Computed values

According to PBEsol ΔSCF on r2SCAN+rVV10 geometries, a surface Hf atom (bonded to 3 O and 4 F, and to F of the adsorbate; 2.2 Å below the adsorbate-free surface's top heavy atom) beside intact adsorbed CHF3 on surface-fluorinated (1̄11)-oriented monoclinic HfO₂ (fluorine areal density 18.3 nm⁻²) (areal coverage of 0.76 per square nanometer) (remark: its lab check passed, but had no case like this; the surface is metastable, as it has a lower form; its calibration, in a metal, may not carry over; less sure for a transition metal in a compound) has a BE(Hf 4f7/2) relative to E_vac of the surface prior to adsorption (single-line experimental calibration) of 24.36 eV.